Computed values

Ag3WO3F3 in R3, No. 146 / r²SCAN / F 2p orbital occupancy per atom 5.6 / DOS-weighted average of E − E_VBM over occupied F 2p states -4.52 eV
Mn2MoAl in Fm-3m / r²SCAN (remark: metallic, and in good metals electrons carry most of the heat) / ratio of bulk to shear moduli (K/G) 1.89 / longitudinal sound velocity vL 5.81 km/s / shear sound velocity 3.24 km/s / average acoustic velocity 3.61 km/s / Debye temperature θD 441 K / minimum phonon thermal conductivity 1.2 W m⁻¹ K⁻¹
Y4CPSe2 in P2/m / r²SCAN / E_f -1.71 eV atom⁻¹
TaNb6Ga in Pm-3 / r²SCAN / ε2^inter(0.5 eV) 168 / ε2^inter(0.75 eV) 102 / ε2^inter(1 eV) 65 / ε2^inter(1.25 eV) 49 / ε2^inter(1.5 eV) 41 / ε2^inter(2 eV) 28
SrPdPtSn in R3m / r²SCAN / DOS(EF) (with SOC) 0.46 per eV per atom
Ti4WIr5 in P4/mmm, No. 123 / r²SCAN / principal component of the electric field gradient at the tungsten site 7.96 ×10²¹ V/m² / ηQ(W) 0.00
NbPd2Au6 in C2/m / r²SCAN / volume-normalised absorption cross-section of a small spherical particle in water over 400–700 nm 10 μm²/μm³ / volume-normalised absorption cross-section of a small spherical particle in water over 700–1350 nm 4.0 μm²/μm³
Ba2Y3Sn4 in P2_1/c, No. 14 / r²SCAN / avg. Bader vol. (Ba) 29.3 Å^3 / avg. Bader vol. (Y) 19.6 Å^3 / avg. Bader vol. (Sn) 44.2 Å^3
BiSc3N2 in P6_3/mmc, No. 194 / r²SCAN / L* 77 / a* (CIELAB colour) -2 / colour coordinate b* 18 / metric chroma C*ab 18
Na3PrPm2S6 in C2/m / r²SCAN / average electron effective mass 0.55 m₀
ZrGeCl6 in C2/m / r2SCAN+rVV10 / average electron effective mass 1.70 m₀
CuN3 in I4_1/amd, No. 141 / r2SCAN+rVV10 / conduction-band effective mass parallel to the ab plane 0.81 m₀ / electron m* (∥ c) 0.24 m₀
HfRhPdGa in I-4m2, No. 119 / r²SCAN / ε2^inter(3 eV) 18 / ε2^inter(5 eV) 13
Rb4Y3PuTe8 in R-3m / r2SCAN+rVV10 shifted to the HSE06 gap / ordinary index no at 589 nm (E ⊥ c) 2.65 / refractive index nc at 589 nm 2.40
HfNiCuAl in F-43m, No. 216 / r²SCAN (remark: metallic, and in good metals electrons carry most of the heat) / electronic heat conductivity λe at 300 K by the Wiedemann–Franz–Lorenz law 25 W m⁻¹ K⁻¹ / ratio of bulk to shear moduli (K/G) 2.68 / longitudinal sound velocity vL 5.02 km/s / shear sound velocity 2.51 km/s / average acoustic velocity 2.81 km/s / Debye temperature θD 346 K / minimum phonon thermal conductivity 0.95 W m⁻¹ K⁻¹
rhombohedral Gd2Fe17 / r²SCAN / plasma frequency 3.21 eV / r.m.s. Fermi speed 3.31 ×10⁵ m/s / bulk resistivity × electron mean free path 22.9 ×10⁻¹⁶ Ω m² / smallest intraband plasma frequency 3.18 eV / largest principal value of ωp 3.26 eV / ρλ along the most favorable axis 20.3 ×10⁻¹⁶ Ω m²
Ti4Rh5Al in P4/mmm, No. 123 / r²SCAN / Ti 3d contribution to N(EF) in states per eV per Ti atom 1.63 / Rh 4d contribution to N(EF) in states per eV per Rh atom 0.52 / Al 3p contribution to N(EF) in states per eV per Al atom 0.13
LaYNBr3 in C2/m, No. 12 / r2SCAN+rVV10 / average Bader charge of La 1.95 e / average Bader charge of Y 2.00 e / average Bader charge of N -1.79 e / average Bader charge of Br -0.72 e
Y4SbSe3 in Cmmm, No. 65 / r2SCAN+rVV10 / electronic DOS at the Fermi energy 0.42 per eV per atom
Rb2LiTaTe4 in Fddd / r2SCAN+rVV10 / principal component of the electric field gradient at the rubidium site -2.34 ×10²¹ V/m² / ηQ(Rb) 0.97 / abs(CQ) for Rb 7.57 MHz / frequency of the uppermost Rb NQR line 4.34 MHz / principal component of the electric field gradient at the lithium site -0.06 ×10²¹ V/m² / ηQ(Li) 0.28
NaPb2AcS4 in I4/mmm, No. 139 / r2SCAN+rVV10 / computed minimum direct energy gap 1.12 eV / computed energy gap including spin-orbit interaction 0.40 eV
NiCu4Zn5 in P4/mmm, No. 123 / r²SCAN / average Bader charge of Ni -0.26 e / average Bader charge of Cu -0.17 e / average Bader charge of Zn 0.18 e
InGa5Sn in P4/mmm, No. 123 / r²SCAN / ρλ along the worst axis 8.45 ×10⁻¹⁶ Ω m²
C16H19BrO3S in P-1, No. 2 / r2SCAN+rVV10 / atomic volume 9.2 Å³/atom